{"formula": "SiH4 adsorbed on low-cristobalite SiO2(101) with a surface OCH3 density of 4.9 nm⁻²", "case": "coverage 0.61 per nm², intact", "xc": "RPA@PBEsol//r²SCAN+rVV10", "remark": "not checked against measurements", "adsorbate binding energy E_b (more negative = stronger binding) [eV]": -0.12}
{"formula": "atomic F adsorbed on bare Si(111), with adatoms and rest atoms (2×2)", "case": "coverage 0.65 per nm²", "xc": "HSE06-D3//r²SCAN+rVV10", "remark": "the same calculation in r2SCAN+rVV10 missed its lab check; the gap nearly closes, so it's sensitive to the cell and method", "adsorbate binding energy E_b (more negative = stronger binding) [eV]": -5.43, "adsorption energy relative to ½ F2 [eV]": -4.66}
{"formula": "butanal adsorbed on amorphous HfO2 with 6.7 OH per nm²", "case": "coverage 0.84 per nm², intact", "xc": "ωB97M-V//r²SCAN+rVV10", "remark": "not checked against measurements; one small patch, and a learned potential made the glass; a bond of the surface opens", "adsorbate binding energy E_b (more negative = stronger binding) [eV]": -1.19}
{"formula": "HCOOH adsorbed on Cl-precovered Mo(110) with 8.0 Cl atoms per nm²", "case": "1.12 nm² cell", "xc": "optB88-vdW//rev-vdW-DF2", "remark": "the same calculation in rev-vdW-DF2 missed its lab check on clean surfaces", "adsorption energy ΔE_ads (exothermic negative) [eV]": -0.46, "shift in adsorption energy vs. the clean surface (positive if weaker) [eV]": 1.26}
{"formula": "AlCl3(ads) on surface-fluorinated α-phase Al2O3(0001) with 15.3 bridging F per 100 Å²", "case": "coverage 0.73 per nm², intact", "xc": "ωB97M-V//r²SCAN+rVV10", "remark": "not checked against measurements; counts from the monomer, though the vapour can be largely dimers", "adsorbate binding energy E_b (more negative = stronger binding) [eV]": -0.44}